DFT (r2SCAN) run on yttrium gallium silicide Y3GaSi3 [No. 44] finished: unit-cell edge length a = 3.888 Å, cell parameter along the b axis = 4.243 Å, c lattice constant = 17.81 Å, mass per unit volume = 4.755 g/cm³, average distance from each atom to its closest neighbor = 2.657 Å, min. internuclear distance = 2.378 Å
DFT (r2SCAN) run on YPd2Au8 intermetallic [No. 12] finished: unit-cell edge length a = 15.04 Å, cell parameter along the b axis = 4.108 Å, c lattice constant = 6.545 Å, mass per unit volume = 15.94 g/cm³, average distance from each atom to its closest neighbor = 2.860 Å, interaxial angle β in the conventional cell = 104.7 deg
DFT (PBEsol) run on Mn4BeSn7 intermetallic [No. 44], far pair finished: unit-cell edge length a = 9.032 Å, cell parameter along the b axis = 10.58 Å, c lattice constant = 9.128 Å, minimum Be–Be separation = 4.532 Å
DFT (r2SCAN) run on Sr3Sn5 intermetallic [No. 63], Ga atom occupying a Sn lattice site (11-fold site), 1 in 20 finished: unit-cell edge length a = 10.75 Å, cell parameter along the b axis = 8.662 Å, c lattice constant = 10.86 Å, mean dopant–neighbour distance over the 11 closest atoms = 3.369 Å, atomic volume change ΔΩ/Ω_0 = -0.500 %
DFT (r2SCAN) run on Co2Pt2Ni3 intermetallic [No. 160], Ag atom occupying a Ni lattice site (site 2 of 3), 8.33% Ag finished: unit-cell edge length a = 2.628 Å, c lattice constant = 43.94 Å, mean dopant–neighbour distance over the 12 closest atoms = 2.649 Å, atomic volume change ΔΩ/Ω_0 = 1.724 %
DFT (r2SCAN) run on titanium nickel silicide Ti3Ni4Si4 [No. 12] finished: unit-cell edge length a = 7.285 Å, cell parameter along the b axis = 12.11 Å, c lattice constant = 3.705 Å
r2SCAN+rVV10 run on Ge2As2Te5 [No. 164] finished: unit-cell edge length a = 4.110 Å, c lattice constant = 16.91 Å; vs measured: a = 4.084, c = 17.01 Å (trigonal)
DFT (r2SCAN) run on Mg6ZnGa intermetallic [No. 12] finished: unit-cell edge length a = 6.220 Å, cell parameter along the b axis = 6.220 Å, c lattice constant = 8.952 Å
DFT (r2SCAN) run on zirconium germanide Zr5Ge3 [No. 193] finished: unit-cell edge length a = 8.080 Å, c lattice constant = 5.619 Å; vs measured: a = 8.01 Å (D8_8)
DFT (r2SCAN) run on ordered HfIrCoIn0.5Ga0.5 [No. 115] finished: unit-cell edge length a = 4.441 Å, c lattice constant = 6.311 Å
DFT (r2SCAN) run on Cs2H2Hg3OI8 [No. 1], Zn atom occupying a Hg lattice site (4-fold site), 1 in 6 finished: unit-cell edge length a = 7.522 Å, cell parameter along the b axis = 7.822 Å, c lattice constant = 11.65 Å, mean dopant–neighbour distance over the 4 closest atoms = 2.632 Å, atomic volume change ΔΩ/Ω_0 = -1.081 %
DFT (PBEsol) run on WMo5Co7 intermetallic [No. 160], Ta atom occupying a W lattice site, 1 in 4 finished: unit-cell edge length a = 4.694 Å, c lattice constant = 25.18 Å, mean dopant–neighbour distance over the 16 closest atoms = 2.777 Å, atomic volume change ΔΩ/Ω_0 = 0.259 %
rVV10 run on vanadium chromium selenide V3CrSe8 [No. 166] finished: unit-cell edge length a = 6.784 Å, c lattice constant = 19.01 Å
hybrid DFT (HSE06) run on magnesium manganese chloride Mg2MnCl6, atomically thin sheet finished: unit-cell edge length a = 3.670 Å, cell parameter along the b axis = 19.08 Å, height difference Δz between the highest and lowest atoms = 2.752 Å
DFT (r2SCAN) run on SrRh2 intermetallic [No. 194] finished: unit-cell edge length a = 5.424 Å, c lattice constant = 8.921 Å
DFT (PBEsol) run on Sc3MnRu2 intermetallic [No. 123] finished: unit-cell edge length a = 3.207 Å, c lattice constant = 9.525 Å, mass per unit volume = 6.645 g/cm³, average distance from each atom to its closest neighbor = 2.730 Å, Sc–neighbour distance averaged over the 14 closest atoms = 2.952 Å